DFT results

Crystal, Symmetry, System, Method, C11 [GPa], C12 [GPa], C13 [GPa], C33 [GPa], C44 [GPa]
rhombohedral GdOH, R-3m, cell parameters taken from AcOH, MACE-MPA-0 (machine-learned potential), 31.04, -0.53, -14.13, -34.12, 17.34